1. amorphous In-Ga-Zn-O (In:Ga:Zn = 2:2:1), O atom (bonded to 4 In at 2.18 to 2.27 Å), no defects, quench #8: r2SCAN with semicore states (remark: such values missed their lab check; a learned potential made the glass) ¹⁷O quadrupolar coupling constant C_Q -1.10 MHz
2. bare Cu(111) substrate, ordered monolayer of the phosphonic acid C6H6F9O3P (R-PO(OH)2 → RPO3H* + ½ H2, R = 1H,1H,2H,2H-perfluorohexyl), 3.04 molecules per square nanometre, with 1 in the computational cell: optB88-vdW on rev-vdW-DF2 geometries (remark: not checked against measurements) ΔE_rxn per molecule (vs uncoated surface + gas, negative if favourable) -2.02 eV
3. OH-terminated α-cristobalite SiO2(101) bearing 4.9 single Si–OH groups per square nanometer, C atom (in C6H20HfN3O3Zr; bonded to 3 H and N; one of 6 alike) of the adsorbed product of the step Hf-O-H* + Zr(NMe2)4 → Hf-O-Zr(NMe2)3* + HNMe2 (earlier: HfCl4 binds at O-H and loses Cl as HCl, then H2O replaces the grafted group's Cl with OH, releasing HCl (three times)), at a coverage of 0.61/nm²: HSE06 ΔSCF on r2SCAN+rVV10 geometries (remark: its lab check passed, but had no case like this; the product may have lower forms) C 1s core-level binding energy (CLBE, from the surface's pre-adsorption vacuum level, aligned to one measured peak) 290.79 eV
4. amorphous InGaZnO4, O atom (bonded to 2 In and 1 Ga; 3.98 Å from the defect) at interstitial H (charge +1; as a hydroxyl; nearest metals Ga at 2.4 Å, Ga at 2.6 Å, In at 2.7 Å, In at 2.8 Å and In at 2.8 Å): r²SCAN (remark: not checked against measurements; a learned potential made the glass; without the cell's charged background, about 0.2 eV higher per unit of positive charge; with the core hole its sign may differ) initial-state O 1s core-level binding energy shift relative to the O average in the defect-free film -0.41 eV, ΔE_B(O 1s, initial state) with respect to the same site in the defect-free cell 0.08 eV
5. β-Si3N4, Au_Si, q = -3, Au relaxed off-site, no electron–phonon scattering, defect density 1e20 cm⁻³, isotropic average: r2SCAN + T-matrix and Boltzmann transport (remark: this method missed its lab check on dopants that give free carriers; the defect's scattering is probably a little low; this method makes the pure crystal's conductivity far too high) phonon thermal conductivity at room temperature with defect-induced force-constant changes but no mass difference 61.5 W/mK
6. amorphous InZnO_x (In/Zn = 1/1), In atom (bonded to 6 O at 2.04 to 2.49 Å), no defects, quench #4: LAK on r2SCAN geometries (remark: such values missed their lab check, which had only other elements; a learned potential made the glass) ¹¹⁵In nuclear quadrupole coupling constant (C_Q) -349 MHz
7. the (31-44) twin boundary in hcp Re: r²SCAN (remark: this method missed its lab check) grain boundary energy 1.66 J/m^2, interface excess volume per area 0.25 Å
8. gas-phase reaction AsH2(OtBu) → AsH + tBuOH: transition-state theory on ωB97M-V//PBE0-D3(BJ) (remark: not checked against measurements; the products need a change of spin) log10 of the HPL rate constant k∞ in s⁻¹ at 200 °C -9.6, log10 of the HPL rate constant k∞ in s⁻¹ at 300 °C -5.6, log10 of the HPL rate constant k∞ in s⁻¹ at 400 °C -2.7